First-principles data

Q: What does isotropic Eliashberg theory in r2SCAN give for Zr6AgIn (Pm-3, #200)?
A: The Tc (iso. Eliashberg, r2SCAN) is 1.1 K.

Q: What does r2SCAN give for Sc5Se5S2 (C2/m, #12)?
A: The bulk modulus K is 80 GPa.

Task: estimate the r2SCAN result for Y6Al2N (Fm-3m, #225).
Answer: ρ 4.50 g/cm³, E_hull (compound itself excluded from the hull) 76 meV per atom, E_coh per atom 4.70 eV/atom and density of states at the Fermi energy 0.84 per eV per atom

Q: What does r2SCAN give for Sc3PtAl3Si2 (P-62m)?
A: The volume is 17.1 Å³/atom.

Task: estimate the r2SCAN result for ZrSnGe (Cmcm, #63).
Answer: E_form -0.48 eV/atom

Q: What does r2SCAN give for CoNb3S6 (P6322)?
A: The modulus of rigidity is 62 GPa and the Young's modulus is 150 GPa.

Task: estimate the HSE06 result for CuHg2GaS4 (I-4, #82).
Answer: volume 22.1 Å³/atom

Task: estimate the optB86b-vdW result for LuPdGa2 (Cmcm).
Answer: total magnetic moment per atom 0.00 Bohr magnetons per atom